Simulation summary

When Ni4CoAu2In3 [Pm] is calculated with r2SCAN, the mean distance from Au to its 6 nearest neighbours is 2.634 Å and the mean distance from Co to its 6 nearest neighbours is 2.674 Å.

We ran r2SCAN on Ni4Co2AuIn3 [Pm] and found that its mean distance from Au to its 6 nearest neighbours is 2.706 Å and its mean distance from Co to its 6 nearest neighbours is 2.535 Å.